Relaxed structures from a DFT study of these cases:
- perovskite CaTiO3 with 1 Ba for Ca and 1 Zr for Ti in 8 formula units; one quasi-random cell, stress-free
- perovskite BaZrO3; stress-free

They can include metastable forms, forms that only their symmetry keeps from distorting, and reference structures, such as a clean host or a free molecule. Many lattices were held, and may come from another functional. Learned potentials proposed many of the starting structures, and made any amorphous part.

A crystal, started in the perovskite structure (1 Ba, 7 Ca, 24 O, 7 Ti and 1 Zr atoms), loosely relaxed in PBEsol with the lattice free:
40
Lattice="7.7874 0.0021 -0.0109 0.0021 7.6814 -0.0012 -0.0109 -0.0012 7.7623" pbc="T T T"
Ca 3.841 3.841 0.093
Ca 3.917 0.06 0.263
O 1.76 3.797 1.321
O 6.069 3.864 1.426
O 7.701 6.092 1.424
O 0.014 1.674 1.484
Zr 1.877 5.777 1.829
Ti 1.817 1.972 1.877
Ti 5.751 2.014 1.945
Ti 5.825 5.678 1.936
O 3.926 2.313 2.03
O 2.338 0.1 2.117
O 5.536 0.052 2.05
O 3.956 5.421 2.086
O 6.122 2.229 3.745
O 1.668 2.3 3.696
O 6.181 5.516 3.734
Ba 7.75 0.044 3.789
O 1.65 5.409 3.813
Ca 3.897 0.025 3.898
Ca 3.601 3.839 3.871
Ca 7.754 3.847 4.241
O 3.895 2.039 5.327
O 3.917 5.676 5.277
O 2.084 0.02 5.388
O 5.757 0.031 5.475
Ti 5.683 1.953 5.768
Ti 1.91 5.807 5.816
Ti 5.675 5.77 5.785
Ti 1.935 1.888 5.874
O 0.03 1.871 5.999
O 1.935 3.844 5.996
O 5.946 3.863 5.968
O 0.039 5.857 6.045
Ca 7.34 0.038 7.598
O 2.329 1.676 7.623
O 5.528 1.711 7.606
Ca 7.71 3.776 7.618
O 2.433 6.022 7.578
O 5.473 6.041 7.596

A crystal, started in the perovskite structure (1 Ba, 7 Ca, 24 O, 7 Ti and 1 Zr atoms), loosely relaxed in PBEsol with the lattice free:
40
Lattice="7.7656 -0.0132 0.0051 -0.0133 7.7317 -0.013 0.0051 -0.0129 7.7425" pbc="T T T"
Ca 4.254 0.013 0.02
O 5.973 2.22 0.007
O 1.79 2.378 0.016
Ca 4.028 3.721 0.092
Ca 7.739 3.785 0.254
O 3.959 5.995 1.438
O 1.568 0.081 1.604
O 3.879 1.693 1.625
O 6.089 0.01 1.655
Zr 2.031 5.811 1.931
Ti 2.078 1.859 1.97
Ti 5.905 1.858 2.017
O 5.431 3.842 2.085
Ti 5.777 5.679 2.059
O 7.715 2.265 2.176
O 7.678 5.446 2.209
O 2.235 3.81 2.261
O 2.212 1.669 3.859
O 5.528 1.709 3.876
Ca 3.93 3.547 3.919
Ca 0.351 3.809 3.915
O 5.458 6.018 3.854
O 2.215 6.155 3.94
Ba 0.005 7.721 3.907
Ca 3.933 -0.003 4.314
O 2.213 3.882 5.484
O 7.705 5.533 5.473
O 7.752 2.218 5.611
O 5.445 3.836 5.642
Ti 5.891 5.626 5.846
Ti 5.94 1.932 5.901
Ti 2.061 5.699 5.856
Ti 1.991 1.876 5.998
O 1.671 0.046 6.118
O 6.019 0.016 6.058
O 3.865 1.696 6.079
O 3.855 6.063 6.135
O 1.53 5.489 7.664
O 6.13 5.52 7.695
Ca 7.733 7.374 7.706

A crystal, started in the perovskite structure (1 Ba, 7 Ca, 24 O, 7 Ti and 1 Zr atoms), relaxed in PBEsol with the lattice free:
40
Lattice="7.7769 -0.0034 0.0145 -0.0033 7.6794 0.0028 0.0144 0.0028 7.7804" pbc="T T T"
O 6.239 2.041 0.023
O 1.754 2.246 0.02
O 6.294 5.648 0.031
O 1.7 0.056 1.622
O 3.982 1.584 1.647
O 4 6.106 1.637
Ti 5.774 1.937 1.817
Ti 5.848 5.753 1.804
O 6.172 0.011 1.881
Ti 1.85 2 1.874
Zr 1.92 5.683 1.959
O 5.546 3.838 2.086
O 2.518 3.75 2.157
O 0.072 2.25 2.254
O 7.736 5.439 2.363
Ca 4.005 0.022 3.546
Ba 7.779 0.017 3.918
O 2.317 1.624 3.92
Ca 3.953 3.833 3.916
Ca 7.302 3.817 3.921
O 5.585 1.85 3.957
O 5.526 5.847 3.991
O 2.397 6.038 3.979
O 0.097 5.436 5.547
O 0.093 2.218 5.586
O 2.369 3.815 5.634
Ti 1.937 1.96 5.709
O 5.64 3.833 5.837
Ti 1.901 5.748 5.8
Ti 5.712 1.882 5.858
Ti 5.694 5.8 5.859
O 6.122 0.005 6.023
O 3.936 1.728 6.231
O 1.73 7.664 6.185
O 3.946 5.926 6.308
Ca 7.737 3.823 7.449
Ca 3.553 0.03 7.746
Ca 3.69 3.807 7.667
O 1.749 5.362 7.734
Ca 7.698 0.081 7.76

A crystal, started in the perovskite structure (1 Ba, 7 Ca, 24 O, 7 Ti and 1 Zr atoms), relaxed in r2SCAN+rVV10 with the lattice free:
40
Lattice="7.7861 -0.0033 0.0118 -0.0032 7.6998 0.0023 0.0117 0.0022 7.777" pbc="T T T"
O 6.227 2.035 0.016
O 1.77 2.251 0.015
O 6.292 5.673 0.024
O 1.697 0.059 1.615
O 4.002 6.118 1.629
O 3.982 1.59 1.654
Ti 5.773 1.938 1.823
Ti 5.848 5.769 1.806
O 6.169 0.01 1.873
Ti 1.858 2.003 1.877
O 5.538 3.847 2.041
Zr 1.926 5.704 1.958
O 0.072 2.267 2.227
O 2.506 3.762 2.157
O 7.743 5.441 2.336
Ca 4.012 0.024 3.591
Ba 0.007 0.02 3.902
O 2.31 1.635 3.916
O 5.6 1.873 3.942
Ca 3.96 3.839 3.914
Ca 7.329 3.825 3.921
O 5.537 5.843 3.977
O 2.395 6.053 3.978
O 0.087 2.219 5.597
O 2.361 3.825 5.622
O 0.091 5.456 5.551
Ti 1.937 1.973 5.717
O 5.641 3.842 5.838
Ti 1.9 5.759 5.806
Ti 5.723 1.891 5.859
Ti 5.704 5.809 5.857
O 6.104 0.005 6.003
O 3.942 1.731 6.203
O 1.736 7.682 6.178
O 3.952 5.939 6.292
Ca 7.737 3.829 7.496
Ca 3.579 0.032 7.738
Ca 7.71 0.077 7.749
Ca 3.721 3.82 7.684
O 1.749 5.376 7.727

A crystal, started in the perovskite structure (1 Ba, 7 Ca, 24 O, 7 Ti and 1 Zr atoms), relaxed in LDA with the lattice free:
40
Lattice="7.6835 -0.0024 0.0098 -0.0023 7.6176 0.0034 0.0097 0.0034 7.6939" pbc="T T T"
O 6.173 2.01 0.013
O 1.735 2.239 0.009
O 6.237 5.622 0.021
O 1.662 0.057 1.583
O 3.922 1.562 1.625
O 3.947 6.078 1.608
Ti 5.71 1.921 1.805
Ti 5.776 5.706 1.791
O 6.098 0.014 1.866
Ti 1.841 1.982 1.862
Zr 1.901 5.639 1.939
O 5.458 3.811 2.027
O 2.507 3.72 2.129
O 0.062 2.244 2.229
O 7.636 5.386 2.345
Ca 3.97 0.026 3.506
Ba 0.012 0.02 3.863
O 2.289 1.606 3.865
O 5.514 1.858 3.896
Ca 3.915 3.797 3.878
Ca 7.205 3.785 3.881
O 5.451 5.78 3.93
O 2.381 6.004 3.936
O 0.074 2.205 5.522
O 0.079 5.389 5.482
O 2.338 3.788 5.557
Ti 1.915 1.942 5.659
Ti 1.884 5.694 5.741
Ti 5.654 1.87 5.798
O 5.56 3.804 5.785
Ti 5.634 5.75 5.798
O 6.04 0.006 5.935
O 1.699 7.606 6.123
O 3.879 1.718 6.159
O 3.889 5.876 6.248
Ca 7.635 3.791 7.371
Ca 3.648 3.773 7.588
O 1.717 5.301 7.645
Ca 3.502 0.035 7.655
Ca 7.594 0.075 7.672
